First-principles data

α-cristobalite SiO2(101) with a single-silanol density of 4.9 nm⁻², band of the symmetric C-H stretch of CH2 bonded to two C (mixed with the symmetric C-H stretch of CH3 bonded to C; one mode per cell) at the reacting site after the step O-H* + Si(nPr)Cl3 → O-Si(nPr)Cl2* + HCl, lateral cell size 1.6 nm² by rev-vdW-DF2 (remark: not checked against measurements; the product may have lower forms) -> infrared intensity (per cell, field normal to the surface) 8.1 km/mol
clean Si(111)-2×2 with adatoms, band of the bend of SiH bonded to four Si (2 modes per cell) at the reacting site after the step PH3(g) → PH2* + H* (at an adatom and the nearest rest atom (bare Si and bare Si)), lateral cell size 1.5 nm² by rev-vdW-DF2 (remark: not checked against measurements; the product may have lower forms) -> infrared intensity (per cell, field normal to the surface) 0.0 km/mol